Computed values

1. wurtzite-derived beryllium silicon nitride: PBE G 173 GPa, Young modulus 411 GPa
2. rock-salt sodium iodide: r2SCAN+rVV10 G 11 GPa, Young modulus 28 GPa; vs expt.: shear modulus 8.4 GPa, Young's modulus 22 GPa
3. Heusler YCu2In [Fm-3m]: PBE G 37 GPa, Young modulus 97 GPa
4. F8 Ge1 Sc2 [Imm2]: r2SCAN+rVV10 G 26 GPa, Young modulus 66 GPa